DFT results

- LiCa2RhH5 in P4/mmm: r2SCAN volume 10.7 Å³ per atom